Simulation summary

r²SCAN run on Ga5Al (I4/mcm, #140) (remark: elastically unstable) finished: elastic constant (C11) = 82.3 GPa, elastic constant (C12) = 44.6 GPa, elastic constant (C13) = 54.7 GPa, elastic constant (C33) = 83.3 GPa, elastic constant (C44) = -0.8 GPa, elastic constant (C66) = 9.6 GPa
r²SCAN run on SrMgAl2Sn (Imm2, #44), 119Sn Mössbauer parameters finished: isomer shift against CaSnO3 or SnO2 (Sn) = 1.85 mm/s, quadrupole splitting (Sn) = 1.15 mm/s, field gradient Vzz (Sn) = -13.8 ×10²¹ V/m², field gradient's asymmetry (Sn) = 0.20
r2SCAN+rVV10 run on C7H4O2ClF (P-1) finished: elastic constant (C24) = 7.8 GPa, elastic constant (C25) = -6.4 GPa, elastic constant (C26) = 5.3 GPa, elastic constant (C34) = 9.6 GPa, elastic constant (C35) = -5.9 GPa, elastic constant (C36) = -5.1 GPa
HSE06 run on RbPaNpO6 (Imma, #74) finished: theoretical least direct gap = 3.78 eV
r²SCAN run on ZrRh (Cmcm, #63) finished: permittivity at 633 nm (ε1) = 0.88, permittivity at 633 nm (ε2) = 21
r²SCAN run on La4Zn7Ge6 (C2/m) finished: states at the Fermi level = 0.35 per eV per atom
r²SCAN run on Hf2Pd9Cu (P4/mmm) finished: mean Bader basin volume (Hf) = 12.2 Å³, mean Bader basin volume (Pd) = 16.4 Å³, mean Bader basin volume (Cu) = 12.0 Å³
r²SCAN run on C19H10O3 (P-1, #2) finished: r2SCAN gap without the coupling = 1.96 eV
r²SCAN run on Sc2TaIr9 (P4/mmm, #123) finished: absorption of a small sphere in water (400 to 700 nm) = 10 μm²/μm³, absorption of a small sphere in water (700 to 1350 nm) = 4.3 μm²/μm³
r²SCAN run on Sr4CdZn (P4/mmm, #123) finished: unscreened plasma energy of free electrons = 3.73 eV, least unscreened plasma energy over polarisations = 3.62 eV, lowest plasmon = 8.46 eV, plasmonic quality −ε1/ε2 at 633 nm = 1.5, sunlight absorbed by an opaque piece = 33 %, daylight through a 10 nm film = 60 %
r²SCAN run on LiGdS2 (R-3m) finished: theoretical band gap = 2.34 eV
HSE06 run on Rb2LaPuSe4 (P2/m, #10) finished: theoretical band gap = 2.12 eV
r2SCAN+rVV10 run on Rb2ZrBr4F2 (C2/m, #12) finished: volume = 29.4 Å³ per atom
r2SCAN+U+rVV10 run on Rb3Cd2MnCl9 (P-3m1) finished: theoretical least direct gap = 2.73 eV
r2SCAN+rVV10 run on Sn4GeSe6 (Cc) finished: electron mass (at 9° from [101]) = 0.88 m_e, electron mass (along b) = 1.1 m_e, electron mass (at 9° from [10−1]) = 1.5 m_e
r2SCAN+rVV10 run on Cs2LiInCl6 (R-3m, #166) finished: mean electron mass = 0.97 electron masses
r²SCAN run on ZrTi2Sb3 (Pmc2_1, #26) finished: states at the Fermi level = 0.39 per eV per atom
r2SCAN+SOC run on BaSn2O2(OH)2 (P2_1/m, #11) finished: r2SCAN gap with the coupling = 2.23 eV
r2SCAN+U run on Li4MnTaO6 (C2, #5) finished: mean electron mass = 2.70 electron masses
r²SCAN run on AgBi2S3F (P21/m) finished: elastic constant (C46) = -5.3 GPa
r2SCAN+U run on Cu3Co(PO4)4 (Pm) finished: mean Bader charge (Cu) = 1.43 e, mean Bader charge (Co) = 1.84 e, mean Bader charge (P) = 3.87 e, mean Bader charge (O) = -1.35 e
r²SCAN run on C49 HfSi2 (Cmcm, #63) finished: theoretical band gap with spin-orbit coupling = 0.00 eV [measured: band gap = 0 eV (metallic, no gap)]
r2SCAN+rVV10 run on Y8SiTe4Se3 (R-3m, #166) finished: energy of formation = -1.73 eV per atom
r2SCAN+rVV10 run on SiSeS (Ima2, #46) finished: elastic constant (C44) = 10.4 GPa, elastic constant (C55) = 5.6 GPa, elastic constant (C66) = 1.4 GPa
r2SCAN+rVV10 run on RbNpSe2 (R-3m, #166) finished: nearest neighbours (Np–Se) = 2.97 Å, nearest neighbours (Rb–Se) = 3.43 Å
r²SCAN run on LaNi9Si2 (I4_1/amd, #141) finished: field gradient Vzz (La) = 3.28 ×10²¹ V/m², field gradient's asymmetry (La) = 0.00, quadrupole coupling size (La) = 16.4 MHz, highest NQR line (La) = 3.51 MHz, field gradient Vzz (Si) = 2.60 ×10²¹ V/m², field gradient's asymmetry (Si) = 0.09
r2SCAN+rVV10 run on Li2Ba2USe5 (C2/m) finished: electron density of states mass = 7.9 m_e, effective density of conduction states at 300 K = 5.6e+20 per cm³, distance to the next conduction band of its spin = 0.20 eV, hole mass = 1.6 m_e, hole density of states mass = 2.3 m_e, effective density of valence states at 300 K = 8.8e+19 per cm³
r2SCAN+U run on Sr2CoPtO6 (P2_1/c, #14) finished: plasma frequency = 1.52 eV, rms Fermi velocity = 1.67 ×10⁵ m/s, resistivity times mean free path = 38.3 ×10⁻¹⁶ Ω m², lowest plasma frequency = 1.48 eV, highest plasma frequency = 1.58 eV, resistivity times mean free path along best axis = 37.1 ×10⁻¹⁶ Ω m²
r²SCAN run on LaY14In (Amm2, #38) finished: magnetisation = 0.023 T, spin polarisation at Fermi level = 2 %
r²SCAN run on Ca2Fe2P2N (C2/m, #12) finished: elastic constant (C46) = 1.4 GPa
r2SCAN shifted to the HSE06 gap run on PbZn4SiTeO10 (Pnma, #62) finished: refractive index at 589 nm (along a) = 1.97, refractive index at 589 nm (along b) = 1.96, refractive index at 589 nm (along c) = 1.96
r2SCAN+U run on Ba2CaYCo8O14 (P1, #1) finished: energy above hull = 18 meV/atom, density = 5.15 g/cm³